First-principles data

Ti2TaNi2Al11 in P4mm, neutral Al vacancy (site 7 of 7), 32-atom cell, from the pure elements / GGA-PBE / defect formation energy 0.4 eV
hexagonal diamond Si, neutral monovacancy (V_Si), 36-atom supercell, elemental reference states / PET-MAD-S 1.6 (machine-learned potential) / defect formation energy 4.1 eV [lab value: Si (Fd-3m): vacancy formation energy 3.6 eV (error 0.5 eV)]
AlAsIn₃P₃ in Pm, No. 6, neutral In vacancy (V_In) (site 1 of 3), 32-atom supercell, elemental reference states / LDA (remark: doubtful: it includes the strain energy of another functional's geometry) / defect formation energy 4.6 eV
GaIn₃Se₃Te in P3m1, No. 156, neutral In vacancy (V_In) (site 1 of 3), 32-atom supercell, elemental reference states / PBE+D3(BJ) (remark: doubtful) / defect formation energy 2.3 eV
Pb₃Se₂Te in Immm, No. 71, neutral Pb vacancy (V_Pb) (site 2 of 2), 30-atom supercell, elemental reference states / WC (remark: doubtful: it includes the strain energy of another functional's geometry) / defect formation energy 2.1 eV
Se in P3₁21, No. 152, neutral interstitial Cu (Cuᵢ), 27-atom supercell, elemental reference states / r²SCAN (remark: doubtful: it includes the strain energy of another functional's geometry) / defect formation energy 1.7 eV
γ-Ge₃N₄, neutral Ge vacancy (V_Ge) (6-fold site), N-rich limit, 28-atom supercell / GGA-PBEsol (remark: doubtful) / defect formation energy 7.4 eV
Al, neutral interstitial N (Nᵢ), 27-atom supercell, elemental reference states / SevenNet-0 (machine-learned potential) / defect formation energy -0.7 eV
Al₄S₂SeTe, neutral Te vacancy (V_Te) in a sheet, 32-atom supercell, elemental reference states / LAK (remark: doubtful: it includes the strain energy of another functional's geometry) / defect formation energy 2.0 eV
Hg2ZnTe3 in C2, neutral O interstitial, 24-atom cell, from the pure elements / r²SCAN+rVV10 (remark: doubtful: it includes the strain energy of another functional's geometry) / defect formation energy -1.1 eV
GeSiSn₂ in P-4m2, No. 115, neutral Si vacancy (V_Si), 32-atom supercell, elemental reference states / LDA (remark: doubtful: it includes the strain energy of another functional's geometry) / defect formation energy 1.2 eV
InGaAlSb3 in P3m1, neutral Sb vacancy (next to 3 Ga and 1 In), 24-atom cell, from the pure elements / LDA (remark: doubtful: it includes the strain energy of another functional's geometry) / defect formation energy 2.8 eV
ZnAl6SiN8 in Pm, neutral N vacancy (site 6 of 6), 32-atom cell, from the pure elements / MACE-MPA-0+D3(BJ) (machine-learned potential) / defect formation energy 5.7 eV
NaPSn in P6₃mc, No. 186, neutral Sn-on-Na antisite (Sn_Na), 24-atom supercell, elemental reference states / PBE+D3 (remark: doubtful: it includes the strain energy of another functional's geometry) / defect formation energy 1.6 eV
GaAlN2 in P3m1, neutral Al interstitial, 36-atom cell, from the pure elements / MACE-MPA-0 (machine-learned potential) / defect formation energy 5.3 eV
GaP, neutral interstitial P (Pᵢ), Ga-rich limit, 32-atom supercell / GGA-PBEsol / defect formation energy 4.7 eV
B1 PbS, neutral S vacancy (V_S), S-rich limit, 54-atom supercell / revTPSS (remark: doubtful: it includes the strain energy of another functional's geometry) / defect formation energy 2.2 eV
SnSi7 in R3m, neutral H interstitial, 32-atom cell, Sn-rich / rSCAN (remark: doubtful: it includes the strain energy of another functional's geometry) / defect formation energy 1.5 eV
rock-salt PbSe in Fm-3m, neutral Pb interstitial, 32-atom cell, Pb-rich / r²SCAN (remark: doubtful) / defect formation energy 2.9 eV
Ge7Si3 in Imm2, neutral Ge vacancy (site 4 of 4), 30-atom cell, Si-rich / GGA-PBEsol (remark: doubtful) / defect formation energy 2.7 eV
MgO₈P₂Si in Amm2, No. 38, neutral interstitial O (Oᵢ), 24-atom supercell, elemental reference states / PBEsol+D3 (remark: doubtful: it includes the strain energy of another functional's geometry) / defect formation energy 2.5 eV
Ba₂O₆SnZr in P4/mmm, No. 123, neutral O vacancy (V_O) (next to 2 Zr), 30-atom supercell, elemental reference states / GGA-PBE (remark: doubtful: it includes the strain energy of another functional's geometry) / defect formation energy 6.3 eV
Nb₃Si₈Ti₅ in Cmmm, No. 65, neutral Ti vacancy (V_Ti) (site 3 of 3), 32-atom supercell, elemental reference states / PET-MAD-S 1.6 (machine-learned potential) / defect formation energy 1.7 eV
Ge₉Si₆Sn in P3m1, No. 156, neutral Si vacancy (V_Si) (site 5 of 6), 48-atom supercell, elemental reference states / SevenNet-l3i5 (machine-learned potential) / defect formation energy 2.3 eV
L12 AuCu₃ in Pm-3m, No. 221, neutral Au vacancy (V_Au), Cu-rich limit, 32-atom supercell / MACE-MPA-0 (machine-learned potential) / defect formation energy 1.3 eV
Ge₅SiSn₆ in P1, No. 1, neutral interstitial H (Hᵢ), 24-atom supercell, elemental reference states / r²SCAN+rVV10 (remark: doubtful: it includes the strain energy of another functional's geometry) / defect formation energy 1.2 eV
Mg₂S₃SeZn₂ in P3m1, No. 156, neutral Mg-on-Zn antisite (Mg_Zn) (next to 1 S and 3 Se), 32-atom supercell, elemental reference states / GGA-PBEsol / defect formation energy -1.0 eV
LaAlGe in I41md, neutral Ge-on-Al antisite, 30-atom cell, from the pure elements / GGA-PBEsol (remark: doubtful: it includes the strain energy of another functional's geometry) / defect formation energy 0.2 eV
zinc-blende InSb in F-43m, neutral In vacancy, 32-atom cell, Sb-rich / GGA-PBEsol / defect formation energy 2.2 eV
GeN₂OSi in Cc, No. 9, neutral interstitial N (Nᵢ), 30-atom supercell, elemental reference states / GGA-PBE (remark: doubtful: it includes the strain energy of another functional's geometry) / defect formation energy 3.8 eV
Se₄SnZr in Imma, No. 74, neutral Se-on-Sn antisite (Se_Sn), 24-atom supercell, elemental reference states / GGA-PBEsol (remark: doubtful: it includes the strain energy of another functional's geometry) / defect formation energy 1.3 eV
AgAlF₆KRb in F-43m, No. 216, neutral F vacancy (V_F), 40-atom supercell, elemental reference states / GGA-PBEsol / defect formation energy 5.1 eV